{"formula": "KSmP₂S₆", "sg": "P2₁, #4", "xc": "DFT-r2SCAN", "largest longitudinal e [C/m²]": 0.16, "largest longitudinal d [pC/N]": 5.5, "largest shear d [pC/N]": 9.4, "size of hydrostatic d [pC/N]": 4.9, "largest longitudinal g [mV m/N]": 75.9, "largest thickness coupling k2 [%]": 0.9}
{"formula": "BaMn₂O(PO₄)₂", "sg": "C2, #5", "xc": "r2SCAN+U and HSE06", "largest longitudinal e [C/m²]": 0.21, "largest longitudinal d [pC/N]": 5.4, "largest shear d [pC/N]": 14.2, "largest longitudinal g [mV m/N]": 67.4, "largest thickness coupling k2 [%]": 0.6, "largest shear thickness coupling k2 [%]": 3.7}
{"formula": "BaAg2TiSe3S", "sg": "P1", "xc": "r2SCAN+rVV10 and r2SCAN", "largest longitudinal e [C/m²]": 0.29, "largest longitudinal d [pC/N]": 10.4, "largest shear d [pC/N]": 28.8, "size of hydrostatic d [pC/N]": 3.4, "largest longitudinal g [mV m/N]": 70.6, "largest thickness coupling k2 [%]": 0.9}
{"formula": "Pr3WO6(BO3)", "sg": "P63", "xc": "DFT-r2SCAN", "largest longitudinal e [C/m²]": 0.77, "largest longitudinal d [pC/N]": 4.2, "largest shear d [pC/N]": 8.3, "size of hydrostatic d [pC/N]": 4.5, "largest longitudinal g [mV m/N]": 31.0, "largest thickness coupling k2 [%]": 2.1}
{"formula": "K₆MnTe₄", "sg": "P6₃mc, #186", "xc": "r2SCAN+rVV10 and HSE06", "largest longitudinal e [C/m²]": 0.40, "largest longitudinal d [pC/N]": 46.5, "largest shear d [pC/N]": 48.3, "size of hydrostatic d [pC/N]": 15.5, "largest longitudinal g [mV m/N]": 542, "largest thickness coupling k2 [%]": 13.0}
{"formula": "Sb₆O₅F₈", "sg": "P1, #1", "xc": "r2SCAN+rVV10 and r2SCAN", "largest longitudinal e [C/m²]": 1.51, "size of hydrostatic d [pC/N]": 32.1, "largest thickness coupling k2 [%]": 42.1}
{"formula": "Sc₂WO₆", "sg": "P321, #150", "xc": "DFT-r2SCAN", "largest longitudinal e [C/m²]": 0.29, "largest longitudinal d [pC/N]": 1.7, "largest shear d [pC/N]": 11.3, "size of hydrostatic d [pC/N]": 0.0, "largest longitudinal g [mV m/N]": 5.8, "largest thickness coupling k2 [%]": 0.1}
{"formula": "AlSiP", "sg": "R3m, #160", "xc": "DFT-r2SCAN", "largest longitudinal e [C/m²]": 0.04, "largest longitudinal d [pC/N]": 0.4, "largest shear d [pC/N]": 0.9, "size of hydrostatic d [pC/N]": 0.2, "largest longitudinal g [mV m/N]": 4.5, "largest thickness coupling k2 [%]": 0.0}
{"formula": "Ca₃Al₃SbSi₂O₁₄", "sg": "P321, #150", "xc": "DFT-r2SCAN", "largest longitudinal e [C/m²]": 0.37, "largest longitudinal d [pC/N]": 4.3, "largest shear d [pC/N]": 10.0, "size of hydrostatic d [pC/N]": 0.0, "largest longitudinal g [mV m/N]": 34.1, "largest thickness coupling k2 [%]": 0.7}
{"formula": "ordered Ge₀.₄₃₇₅Si₀.₅₆₂₅", "sg": "Pm, #6", "xc": "DFT-r2SCAN", "largest longitudinal e [C/m²]": 0.00, "largest longitudinal d [pC/N]": 0.0, "largest shear d [pC/N]": 0.0, "size of hydrostatic d [pC/N]": 0.0, "largest longitudinal g [mV m/N]": 0.1, "largest thickness coupling k2 [%]": 0.0}
{"formula": "MgCdTe2", "sg": "I-42d", "xc": "r2SCAN+rVV10 and r2SCAN", "largest longitudinal e [C/m²]": 0.14, "largest longitudinal d [pC/N]": 3.7, "largest shear d [pC/N]": 6.6, "size of hydrostatic d [pC/N]": 0.0, "largest longitudinal g [mV m/N]": 47.9, "largest thickness coupling k2 [%]": 0.4}
{"formula": "Ba₅Ir₂O₉", "sg": "P321, #150", "xc": "DFT-r2SCAN", "largest longitudinal e [C/m²]": 0.04, "largest longitudinal d [pC/N]": 0.6, "largest shear d [pC/N]": 1.2, "size of hydrostatic d [pC/N]": 0.0, "largest longitudinal g [mV m/N]": 3.9, "largest thickness coupling k2 [%]": 0.0}
{"formula": "Rb₂HgSnTe₄", "sg": "I4̄2m, #121", "xc": "r2SCAN+rVV10 and r2SCAN", "largest longitudinal e [C/m²]": 0.12, "largest longitudinal d [pC/N]": 5.7, "largest shear d [pC/N]": 12.4, "size of hydrostatic d [pC/N]": 0.0, "largest longitudinal g [mV m/N]": 57.3, "largest thickness coupling k2 [%]": 0.5}
{"formula": "chalcopyrite zinc germanium phosphide", "sg": "I4̄2d, #122", "xc": "DFT-r2SCAN", "largest longitudinal e [C/m²]": 0.07, "largest longitudinal d [pC/N]": 0.5, "largest shear d [pC/N]": 1.4, "size of hydrostatic d [pC/N]": 0.0, "largest longitudinal g [mV m/N]": 4.9, "largest thickness coupling k2 [%]": 0.0}
{"formula": "Sr2BiGaS5", "sg": "Cmc21", "xc": "r2SCAN+rVV10 and r2SCAN", "largest longitudinal e [C/m²]": 0.26, "largest longitudinal d [pC/N]": 7.9, "largest shear d [pC/N]": 13.5, "size of hydrostatic d [pC/N]": 1.6, "largest longitudinal g [mV m/N]": 54.8, "largest thickness coupling k2 [%]": 0.3}
{"formula": "cesium heptafluoroxenate", "sg": "P2₁3, #198", "xc": "DFT-r2SCAN", "largest longitudinal e [C/m²]": 0.08, "largest longitudinal d [pC/N]": 5.6, "largest shear d [pC/N]": 9.7, "size of hydrostatic d [pC/N]": 0.0, "largest longitudinal g [mV m/N]": 95.3, "largest thickness coupling k2 [%]": 0.4}
{"formula": "trigonal tellurium", "sg": "P3₁21, #152", "xc": "r2SCAN+rVV10 and r2SCAN", "largest longitudinal e [C/m²]": 1.06, "largest longitudinal d [pC/N]": 61.5, "largest shear d [pC/N]": 126, "size of hydrostatic d [pC/N]": 0.0, "largest longitudinal g [mV m/N]": 135, "largest thickness coupling k2 [%]": 9.1}
{"formula": "BiFe2InO6", "sg": "R3", "xc": "r2SCAN+U and HSE06", "largest longitudinal e [C/m²]": 2.00, "largest longitudinal d [pC/N]": 9.4, "largest shear d [pC/N]": 10.4, "size of hydrostatic d [pC/N]": 10.5, "largest longitudinal g [mV m/N]": 43.0, "largest thickness coupling k2 [%]": 9.0}
{"formula": "MnGaTaO₆", "sg": "P4₂nm, #102", "xc": "r2SCAN+U and HSE06", "largest longitudinal e [C/m²]": 0.42, "largest longitudinal d [pC/N]": 1.4, "largest shear d [pC/N]": 3.2, "size of hydrostatic d [pC/N]": 1.0, "largest longitudinal g [mV m/N]": 6.7, "largest thickness coupling k2 [%]": 0.2}
{"formula": "ordered Ga₀.₅Al₀.₅Sb", "sg": "R3m, #160", "xc": "r2SCAN+rVV10 and r2SCAN", "largest longitudinal e [C/m²]": 0.18, "largest longitudinal d [pC/N]": 2.1, "largest shear d [pC/N]": 3.8, "size of hydrostatic d [pC/N]": 0.0, "largest longitudinal g [mV m/N]": 17.3, "largest thickness coupling k2 [%]": 0.2}
{"formula": "cadmium indium selenide", "sg": "I4̄2m, #121", "xc": "r2SCAN+rVV10 and r2SCAN", "largest longitudinal e [C/m²]": 0.29, "largest longitudinal d [pC/N]": 5.9, "largest shear d [pC/N]": 11.0, "size of hydrostatic d [pC/N]": 0.0, "largest longitudinal g [mV m/N]": 62.5, "largest thickness coupling k2 [%]": 1.3}
{"formula": "Ca₃MoN₄", "sg": "Pmn2₁, #31", "xc": "DFT-r2SCAN", "largest longitudinal e [C/m²]": 1.54, "largest longitudinal d [pC/N]": 36.3, "largest shear d [pC/N]": 39.0, "size of hydrostatic d [pC/N]": 12.8, "largest longitudinal g [mV m/N]": 202, "largest thickness coupling k2 [%]": 19.5}
{"formula": "ordered Bi₂Te₁.₅Se₁.₅", "sg": "R3m, #160", "xc": "r2SCAN+rVV10 and r2SCAN", "largest longitudinal e [C/m²]": 0.26, "largest longitudinal d [pC/N]": 8.4, "largest shear d [pC/N]": 15.0, "size of hydrostatic d [pC/N]": 6.6, "largest longitudinal g [mV m/N]": 48.1, "largest thickness coupling k2 [%]": 1.1}
{"formula": "CsCuS₄", "sg": "P2₁2₁2₁, #19", "xc": "r2SCAN+rVV10 and r2SCAN", "largest longitudinal e [C/m²]": 0.07, "largest longitudinal d [pC/N]": 3.7, "largest shear d [pC/N]": 11.8, "size of hydrostatic d [pC/N]": 0.0, "largest longitudinal g [mV m/N]": 60.2, "largest thickness coupling k2 [%]": 0.3}
{"formula": "ordered Sn₀.₂₅Ge₀.₅Si₀.₂₅", "sg": "I4̄2d, #122", "xc": "DFT-r2SCAN", "largest longitudinal e [C/m²]": 0.01, "largest longitudinal d [pC/N]": 0.1, "largest shear d [pC/N]": 0.6, "size of hydrostatic d [pC/N]": 0.0, "largest longitudinal g [mV m/N]": 0.7, "largest thickness coupling k2 [%]": 0.0}
{"formula": "CaZn₂Si₂O₇·H₂O", "sg": "Aea2, #41", "xc": "DFT-r2SCAN", "largest longitudinal e [C/m²]": 0.36, "largest longitudinal d [pC/N]": 4.6, "largest shear d [pC/N]": 10.4, "size of hydrostatic d [pC/N]": 1.8, "largest longitudinal g [mV m/N]": 65.1, "largest thickness coupling k2 [%]": 1.3}
{"formula": "PtCrSbO6", "sg": "P42nm", "xc": "r2SCAN+U and PBEsol+U", "largest longitudinal e [C/m²]": 0.09, "largest longitudinal d [pC/N]": 0.3, "largest shear d [pC/N]": 0.7, "size of hydrostatic d [pC/N]": 0.1, "largest longitudinal g [mV m/N]": 3.0, "largest thickness coupling k2 [%]": 0.0}
{"formula": "Ni2MnSnO6", "sg": "R3", "xc": "r2SCAN+U and HSE06", "largest longitudinal e [C/m²]": 0.48, "largest longitudinal d [pC/N]": 2.2, "largest shear d [pC/N]": 4.4, "size of hydrostatic d [pC/N]": 0.2, "largest longitudinal g [mV m/N]": 19.9, "largest thickness coupling k2 [%]": 0.6}
{"formula": "SnH₅C₂PO₃", "sg": "Cc, #9", "xc": "r2SCAN+rVV10 and r2SCAN", "largest longitudinal e [C/m²]": 0.47, "largest longitudinal d [pC/N]": 19.0, "size of hydrostatic d [pC/N]": 16.1, "largest longitudinal g [mV m/N]": 281, "largest thickness coupling k2 [%]": 12.4, "largest shear thickness coupling k2 [%]": 5.6}
{"formula": "SrVMoO₆", "sg": "P1, #1", "xc": "r2SCAN+U and HSE06", "largest longitudinal e [C/m²]": 0.55, "largest longitudinal d [pC/N]": 8.1, "largest shear d [pC/N]": 15.6, "size of hydrostatic d [pC/N]": 3.2, "largest longitudinal g [mV m/N]": 52.7, "largest thickness coupling k2 [%]": 1.4}
{"formula": "Ga₂Se₂S", "sg": "Cc, #9", "xc": "DFT-r2SCAN", "largest longitudinal e [C/m²]": 0.18, "largest longitudinal d [pC/N]": 2.8, "largest shear d [pC/N]": 6.5, "size of hydrostatic d [pC/N]": 2.4, "largest longitudinal g [mV m/N]": 33.2, "largest thickness coupling k2 [%]": 0.4}
{"formula": "AgAlSiTe₄", "sg": "I4̄, #82", "xc": "r2SCAN+rVV10 and r2SCAN", "largest longitudinal e [C/m²]": 0.07, "largest longitudinal d [pC/N]": 1.4, "largest shear d [pC/N]": 2.8, "size of hydrostatic d [pC/N]": 0.0, "largest longitudinal g [mV m/N]": 15.3, "largest thickness coupling k2 [%]": 0.1}